Relaxed structures from a DFT study of Ni at the Σ5 (210)[001] symmetric tilt grain boundary in fcc Al

They can include metastable forms and reference structures, such as a clean host or a free molecule. Learned potentials proposed many of the starting structures, and made any amorphous part.

A bicrystal and its third vector (Al160Ni), relaxed in r2SCAN:
161
Lattice="9.9866 4.4662 0.0005 0 8.9323 0.0011 -0.0002 0.0038 29.7581" pbc="T T T"
Al 1.999 0.927 0.004
Al 0 5.394 0.003
Al 3.998 5.394 0.004
Al 7.992 5.393 0.004
Al 5.993 9.859 0.004
Al 1.999 3.578 1.278
Al 5.995 3.58 1.275
Al 0.002 8.042 1.277
Al 3.996 8.042 1.277
Al 7.99 8.046 1.276
Al 0.001 1.78 1.979
Al 1.999 6.244 1.98
Al 5.995 6.246 1.985
Al 3.997 10.712 1.979
Al 7.99 10.713 1.985
Al 0.001 4.475 2.924
Al 3.997 4.475 2.924
Al 7.991 4.476 2.925
Al 1.999 8.943 2.925
Al 5.994 8.942 2.925
Al 1.999 2.661 3.863
Al 0.001 7.128 3.862
Al 3.997 7.128 3.863
Al 7.99 7.128 3.863
Al 5.995 11.594 3.863
Al 0.001 0.895 4.723
Al 1.999 5.362 4.718
Al 5.993 5.359 4.727
Al 3.997 9.828 4.723
Al 7.991 9.825 4.727
Al 0.001 3.57 5.629
Al 3.997 3.57 5.628
Al 1.999 8.038 5.625
Al 5.994 8.037 5.628
Al 7.991 12.503 5.628
Al 1.999 1.776 6.526
Al 0.001 6.241 6.527
Al 3.997 6.241 6.528
Al 7.99 6.242 6.527
Al 5.994 10.709 6.527
Al 1.999 4.455 7.42
Al 5.995 4.455 7.437
Al 0.001 8.92 7.426
Al 3.997 8.92 7.425
Al 7.99 8.921 7.437
Al 4 2.667 8.33
Al 1.999 7.127 8.324
Al 6.001 7.139 8.335
Al 9.984 7.133 8.332
Al 7.983 11.605 8.335
Al 4.005 5.341 9.232
Al 7.988 5.343 9.237
Al 1.999 9.801 9.214
Al 5.996 9.809 9.237
Al 9.979 9.807 9.232
Al 1.999 3.56 10.098
Al 4.004 8.01 10.123
Al 9.98 12.477 10.123
Al 5.987 3.55 10.161
Al 7.997 8.016 10.162
Al 1.999 6.242 10.984
Al 9.984 6.243 10.999
Al 6.003 6.26 11.01
Al 4.001 10.709 10.998
Al 7.982 10.726 11.01
Al 7.973 4.444 11.944
Al 1.999 8.897 11.889
Al 6.012 8.91 11.945
Al 0.004 4.446 11.954
Al 3.994 4.446 11.953
Al 1.999 2.699 12.768
Al 5.97 2.68 12.938
Al 0.013 7.15 12.861
Al 3.985 7.15 12.861
Al 8.014 7.147 12.939
Al 0.006 0.857 13.582
Al 1.999 5.366 13.598
Al 5.981 5.37 13.607
Al 3.992 9.789 13.582
Al 8.003 9.836 13.607
Ni 1.999 1.565 14.883
Al 0.134 3.483 14.883
Al 3.864 3.483 14.882
Al 1.999 7.974 14.882
Al 5.965 8.043 14.883
Al 8.02 12.509 14.883
Al 0.004 0.861 16.183
Al 1.999 5.37 16.166
Al 5.982 5.375 16.158
Al 3.994 9.793 16.183
Al 8.003 9.841 16.158
Al 5.97 2.685 16.826
Al 8.014 7.151 16.827
Al 0.013 7.153 16.903
Al 3.985 7.153 16.904
Al 1.999 2.703 16.997
Al 0.004 4.45 17.81
Al 7.972 4.449 17.819
Al 3.994 4.45 17.809
Al 6.012 8.915 17.821
Al 1.999 8.902 17.873
Al 1.999 6.246 18.78
Al 9.984 6.247 18.767
Al 6.002 6.264 18.755
Al 4 10.713 18.767
Al 7.982 10.73 18.755
Al 5.987 3.555 19.602
Al 4.004 8.015 19.642
Al 7.997 8.021 19.603
Al 9.981 12.481 19.642
Al 1.999 3.564 19.667
Al 4.005 5.345 20.533
Al 7.988 5.347 20.528
Al 5.996 9.813 20.528
Al 9.979 9.811 20.533
Al 1.999 9.805 20.552
Al 4 2.671 21.432
Al 1.999 7.131 21.441
Al 6.001 7.143 21.43
Al 9.984 7.138 21.434
Al 7.983 11.609 21.43
Al 1.999 4.459 22.345
Al 5.994 4.459 22.328
Al 0.001 8.924 22.341
Al 3.996 8.924 22.34
Al 7.99 8.925 22.328
Al 1.999 1.78 23.239
Al 0.001 6.246 23.236
Al 3.997 6.246 23.237
Al 7.99 6.247 23.238
Al 5.994 10.713 23.238
Al 0.001 3.575 24.136
Al 3.996 3.575 24.135
Al 1.999 8.042 24.14
Al 5.993 8.042 24.137
Al 7.991 12.508 24.137
Al 0.001 0.9 25.042
Al 1.999 5.366 25.047
Al 5.993 5.364 25.038
Al 3.996 9.832 25.042
Al 7.991 9.83 25.038
Al 1.999 2.665 25.902
Al 0 7.132 25.902
Al 3.997 7.132 25.903
Al 7.99 7.132 25.902
Al 5.994 11.599 25.902
Al 0.001 4.479 26.841
Al 3.997 4.479 26.841
Al 7.991 4.481 26.84
Al 1.999 8.948 26.842
Al 5.994 8.947 26.84
Al 0.001 1.784 27.786
Al 1.999 6.249 27.785
Al 5.995 6.251 27.78
Al 3.997 10.717 27.786
Al 7.99 10.717 27.78
Al 1.999 3.582 28.488
Al 5.995 3.585 28.487
Al 0.002 8.047 28.487
Al 3.996 8.047 28.488
Al 7.989 8.051 28.489

A bicrystal and its third vector (Al64Ni), relaxed in r2SCAN:
65
Lattice="5.992 -4.4662 0 1.9973 4.4662 0.0001 0.0006 0.0005 29.6697" pbc="T T T"
Al 1.999 0.934 0.003
Al 5.982 0.928 0.003
Al 3.991 -0.894 1.272
Al 1.996 3.571 1.275
Al 5.989 -2.692 1.965
Al 3.994 1.774 1.967
Al 1.998 0.007 2.903
Al 5.989 0.006 2.903
Al 3.992 -1.811 3.841
Al 1.997 2.655 3.843
Al 5.992 -3.578 4.691
Al 3.994 0.888 4.698
Al 1.997 -0.894 5.588
Al 5.993 -0.896 5.593
Al 3.999 -2.693 6.484
Al 1.999 1.776 6.491
Al 3.996 -0.019 7.391
Al 2.001 4.455 7.379
Al 5.988 -1.8 8.289
Al 4.001 2.664 8.277
Al 2.003 0.869 9.174
Al 5.994 0.874 9.183
Al 2.001 3.561 10.037
Al 3.998 -0.921 10.104
Al 5.997 -2.675 10.942
Al 3.999 1.785 10.933
Al 2.002 -0.014 11.867
Al 5.993 -0.01 11.886
Al 2.018 2.741 12.716
Al 3.985 -1.767 12.884
Al 5.998 -3.515 13.53
Al 3.999 0.89 13.536
Al 1.909 -0.946 14.837
Al 6.141 -0.88 14.837
Ni 2.013 1.619 14.837
Al 5.997 -3.514 16.144
Al 3.999 0.892 16.139
Al 3.985 -1.767 16.791
Al 2.018 2.741 16.958
Al 2.003 -0.014 17.806
Al 5.994 -0.009 17.79
Al 5.997 -2.675 18.733
Al 3.999 1.785 18.742
Al 3.999 -0.92 19.571
Al 2.002 3.562 19.637
Al 2.004 0.869 20.5
Al 5.994 0.874 20.492
Al 5.988 -1.799 21.386
Al 4.001 2.664 21.398
Al 3.997 -0.018 22.283
Al 2.001 4.455 22.296
Al 3.999 -2.693 23.19
Al 2 1.776 23.184
Al 1.998 -0.894 24.086
Al 5.993 -0.896 24.082
Al 5.992 -3.578 24.984
Al 3.995 0.888 24.977
Al 3.993 -1.811 25.833
Al 1.998 2.655 25.832
Al 1.998 0.008 26.771
Al 5.989 0.006 26.771
Al 5.99 -2.692 27.71
Al 3.994 1.774 27.707
Al 3.991 -0.894 28.402
Al 1.996 3.571 28.4

A bicrystal and its third vector (Al32Ni), relaxed in r2SCAN:
33
Lattice="3.9947 0 -0.0002 -1.9973 4.4662 -0.0015 -0.0012 -0.0107 29.9533" pbc="T T T"
Al 1.999 0.919 0.004
Al 1.998 3.56 1.281
Al 0.001 1.76 1.983
Al 0.001 4.458 2.923
Al 1.998 2.644 3.869
Al 0.001 0.87 4.74
Al 0.001 3.555 5.636
Al 1.998 1.757 6.53
Al 1.998 4.435 7.425
Al 0 2.652 8.324
Al 1.998 0.858 9.218
Al 1.998 3.534 10.111
Al 0 1.765 11.013
Al 0 4.444 11.944
Al 1.997 2.739 12.853
Al 0 0.94 13.648
Ni 1.997 1.614 14.98
Al 0 3.512 14.982
Al 0 0.939 16.316
Al 1.997 2.737 17.108
Al 0 4.439 18.02
Al 0 1.759 18.949
Al 1.997 3.528 19.851
Al 1.997 0.852 20.745
Al 0 2.644 21.639
Al 1.997 4.425 22.534
Al 1.997 1.748 23.432
Al -0.001 3.545 24.327
Al -0.001 0.858 25.223
Al 1.997 2.631 26.093
Al -0.001 4.445 27.036
Al -0.001 1.746 27.979
Al 1.997 3.545 28.681
